Simulation summary

With transition-state theory on r²SCAN+rVV10, we obtain for the reaction O-H* + GeH4 → O-GeH3* + H2 on amorphous Al2O3 with 7.2 OH per nm² (1.11 nm² cell, gas at 10 Pa) (remark: this method missed its lab check on sticking probabilities; a higher saddle may lie on the way; a lower path may exist; includes a surface proton's move; one patch of a glass that a learned potential made; other bonds change too; the slab has a lower form) an activation energy for reaction out of the adsorbed state from the Arrhenius equation at 250 °C of 1.56 eV, a log10 of the first-order pre-exponential factor for reaction of the adsorbed species in s⁻¹ at 250 °C of 10.8 and a log10 of the surface reaction rate constant relative to the adsorbed state, k in s⁻¹, T = 250 °C of -4.2.
With transition-state theory on rev-vdW-DF2//r²SCAN+rVV10, we obtain for the reaction O-H* + HfI4 → O-HfI3* + HI at a full inhibitor layer of acetic acid (bound by AcOH + OH* → C2H3O2* + H2O; 3.4 per nm²), less one molecule per cell, on amorphous SiO2 with 4.1 OH per nm² (1.45 nm² cell, gas at 10 Pa) (remark: not checked against measurements; an unconfirmed saddle; one patch of a glass that a learned potential made; the slab has a lower form; with estimated vibrations) an activation energy for reaction out of the adsorbed state from the Arrhenius equation at 250 °C of 0.48 eV, a log10 of the surface reaction rate constant relative to the adsorbed state, k in s⁻¹, T = 250 °C of 8.5, a base-10 logarithm of the reverse rate coefficient in s⁻¹ at 250 °C of 9.0 and a log10 of the reactive sticking coefficient at 250 °C of 0.0.
With transition-state theory on optB88-vdW//r²SCAN+rVV10, we obtain for the reaction Hf(NMe2)4 → C8H23HfN4* + H* (by C-H scission; Hf(NMe2)4 = tetrakis(dimethylamido)hafnium) at a full inhibitor layer of 1,2,4-triazole (bound by triazole → C2H3N3*; 2.7 per nm²), less one molecule per cell, on bare tungsten(110) (1.48 nm² surface unit cell, gas-phase pressure of 10 Pa) (remark: not checked against measurements; with estimated vibrations) an activation energy for reaction out of the adsorbed state from the Arrhenius equation at 250 °C of 0.93 eV, a log10 of the surface reaction rate constant relative to the adsorbed state, k in s⁻¹, T = 250 °C of 4.2, a base-10 logarithm of the reverse rate coefficient in s⁻¹ at 250 °C of 0.4 and a log10 of the reactive sticking coefficient at 250 °C of -1.4.
Calculations on the reaction CCTBA → C12H9Co2O6* + H* (by C-H scission; CCTBA = dicobalt hexacarbonyl tert-butylacetylene) on bare Ru(0001) (1.01 nm² cell, gas at 10 Pa) with transition-state theory on optB88-vdW//r²SCAN+rVV10 (remark: r2SCAN+rVV10 missed its lab check on sticking probabilities; the adsorbed molecule has a nearly broken bond) yield an activation energy for reaction out of the adsorbed state from the Arrhenius equation at 250 °C of 0.18 eV and a log10 of the surface reaction rate constant relative to the adsorbed state, k in s⁻¹, T = 250 °C of 11.9.
With transition-state theory on rev-vdW-DF2//r²SCAN+rVV10, we obtain for the reaction O-H* + MoO2Cl2 → O-MoO2Cl* + HCl at a full inhibitor layer of butanethiol (bound by BuSH + OH* → C4H9S* + H2O; 3.3 per nm²), less one molecule per cell, on amorphous HfO2 with 6.7 OH per 100 Å² of surface (1.19 nm² surface unit cell, gas-phase pressure of 10 Pa) (remark: not checked against measurements; one patch of a glass that a learned potential made; with estimated vibrations) an activation energy for reaction out of the adsorbed state from the Arrhenius equation at 400 °C of 0.59 eV, a log10 of the surface reaction rate constant relative to the adsorbed state, k in s⁻¹, T = 400 °C of 8.8, a base-10 logarithm of the reverse rate coefficient in s⁻¹ at 400 °C of 10.3 and a log10 of the reactive sticking coefficient at 400 °C of -2.1.
Calculations on the reaction [C5H7O2]* + Mo(PhEt)2 → [C5H7O2]Mo(PhEt)* + PhEt (Mo(PhEt)2 = bis(ethylbenzene)molybdenum) at a full inhibitor layer of acetylacetone (enol) (bound by Hacac + NH2* → C5H7O2* + NH3; 3.4 per nm²), less one molecule per cell, on amorphous Si3N4, surface groups: 4.3 NH2/nm² + 4.3 NH/nm² (1.16 nm² surface unit cell, gas-phase pressure of 10 Pa) with transition-state theory on rev-vdW-DF2//r²SCAN+rVV10 (remark: not checked against measurements; crowded by its periodic images; from a constrained structure, not a true saddle; its edge-sharing tetrahedra may be unusually reactive; one patch of a glass that a learned potential made; the slab has a lower form; the top may be a constrained point on the way into the layer; with estimated vibrations) yield an activation energy for reaction out of the adsorbed state from the Arrhenius equation at 250 °C of 1.39 eV and a log10 of the surface reaction rate constant relative to the adsorbed state, k in s⁻¹, T = 250 °C of -1.8.